Crystal  Symmetry  Case  Functional  Remark  Substitution energy [eV]
LuH2O2Cl  Pnma  Br replacing Cl (BrCl), 1 in 8  MACE-MPA-0 (machine-learned potential)  -  0.56
In3Mg5Sr2  C222  Ba replacing Sr (BaSr), 1 in 6  GGA-PBEsol  -  -0.13
MgAg2SnSe4  I-4  Hg substituting for Ag (site 2 of 2), 1 in 8  r²SCAN  -  0.70
cubic perovskite TaKO3  -  S replacing O (SO), 1 in 24  vdW-DF2  doubtful: it includes the strain energy of another functional's geometry  4.44
Mg5Si3  I4/mcm  Pb replacing Mg (PbMg) (5-fold site), 1 in 40  SevenNet-0 (machine-learned potential)  -  0.53
MgBiO3  R3  Li substituting for Mg (site 1 of 2), 1 in 8  HSE  doubtful: it includes the strain energy of another functional's geometry  3.16
1T-TiS2  -  Hf replacing Ti (HfTi), 1 in 9  rVV10  -  -0.59
Bi2PdLa  C2/m  Mg replacing Bi (MgBi) (4-fold site), 1 in 16  r²SCAN  -  0.24
monoclinic wolframite NbScO4  -  K replacing Sc (KSc), 1 in 8  AM05  doubtful: it includes the strain energy of another functional's geometry  9.76
ScY3O6  R-3  vanadium replacing Sc (site 1 of 2), 1 in 4  vdW-DF  doubtful: it includes the strain energy of another functional's geometry  3.31
CaCsI3  Cmcm  Se replacing I (SeI) (5-fold site), 1 in 18  r²SCAN  -  2.05
Hf3Ge2  P4/mbm  Ca replacing Hf (CaHf) (4-fold site), 1 in 18  PET-OMAD-S (machine-learned potential)  -  1.34